First-principles data

amorphous SiO2 surface bearing 4.1 OH groups per nm², reaction Ru(tmm)(CO)3 → Ru(tmm)(CO)2* + CO (Ru(tmm)(CO)3 = tricarbonyl(trimethylenemethane)ruthenium) at a full inhibitor layer of HCOOH (bound by HCOOH + OH* → CHO2* + H2O; 4.1 per nm²), 10 Pa gas pressure, 1.45 nm² cell by transition-state theory on optB88-vdW//r²SCAN+rVV10 (remark: not checked against measurements; an unconfirmed saddle; one patch of a glass that a learned potential made; the separated products may be too high; the slab has a lower form; with estimated vibrations) → log10 of the net rate per site in s⁻¹, ignoring competing reactions (150 °C) -14.4, log10 of the net rate per site in s⁻¹, ignoring competing reactions (250 °C) -11.8, log10 of the net rate per site in s⁻¹, ignoring competing reactions (350 °C) -10.1
amorphous Si3N4 with 4.3 NH2 and 4.3 NH per nm², reaction N-H* + Ru(EtCp)2 → N-Ru(EtCp)* + EtCpH (Ru(EtCp)2 = bis(ethylcyclopentadienyl)ruthenium) at a full inhibitor layer of acetylacetone (enol) (bound by Hacac + NH2* → C5H7O2* + NH3; 3.4 per nm²), less one molecule per cell,, 1.16 nm² cell, gas at 10 Pa by transition-state theory on r²SCAN+rVV10 (remark: not checked against measurements; its edge-sharing tetrahedra may be unusually reactive; one patch of a glass that a learned potential made; the slab has a lower form; with estimated vibrations) → log10 of the net rate per site in s⁻¹, ignoring competing reactions (150 °C) -31.1, log10 of the net rate per site in s⁻¹, ignoring competing reactions (250 °C) -25.4, log10 of the net rate per site in s⁻¹, ignoring competing reactions (350 °C) -21.6
amorphous Al2O3 surface bearing 7.2 OH groups per nm², reaction [C8H17S]* + MoO2Cl2 → Cl* + [C8H17S]MoO2Cl at a full inhibitor layer of 1-octanethiol (bound by OctSH + OH* → C8H17S* + H2O; 4.5 per nm²), less one molecule per cell,, 10 Pa gas pressure, 1.11 nm² cell by transition-state theory on r²SCAN+rVV10 (remark: not checked against measurements; from a constrained structure, not a true saddle; one patch of a glass that a learned potential made; the slab has a lower form; the true top may be higher; with estimated vibrations) → log10 of the net rate per site in s⁻¹, ignoring competing reactions (250 °C) 2.7, log10 of the net rate per site in s⁻¹, ignoring competing reactions (400 °C) 2.5, log10 of the net rate per site in s⁻¹, ignoring competing reactions (550 °C) 2.1
Ru (0001), bare, reaction RuO4 → RuO3* + O* at a full inhibitor layer of trimethoxy(propyl)silane (bound by Si(nPr)(OMe)3 → SiC6H15O3* + ½ H2; 1.9 per nm²), 10 Pa gas pressure, 1.57 nm² cell by transition-state theory on optB88-vdW//r²SCAN+rVV10 (remark: not checked against measurements; a structure isn't fully relaxed; from a constrained structure, not a true saddle; its electronic state is in doubt; with estimated vibrations) → log10 of the net rate per site in s⁻¹, ignoring competing reactions (150 °C) 4.3, log10 of the net rate per site in s⁻¹, ignoring competing reactions (250 °C) 4.3, log10 of the net rate per site in s⁻¹, ignoring competing reactions (350 °C) 4.2
W (110), bare, reaction [C2H3O2]* + Ru(EtCp)2 → EtCp* + [C2H3O2]Ru(EtCp)* (Ru(EtCp)2 = bis(ethylcyclopentadienyl)ruthenium) at a full inhibitor layer of acetic acid (bound by AcOH → C2H3O2* + ½ H2; 7.4 per nm²), 10 Pa gas pressure, 1.48 nm² cell by transition-state theory on rev-vdW-DF2//r²SCAN+rVV10 (remark: not checked against measurements; from a constrained structure, not a true saddle; the final products' energy is unknown; with estimated vibrations) → log10 of the net rate per site in s⁻¹, ignoring competing reactions (150 °C) -109.3, log10 of the net rate per site in s⁻¹, ignoring competing reactions (250 °C) -88.8, log10 of the net rate per site in s⁻¹, ignoring competing reactions (350 °C) -74.8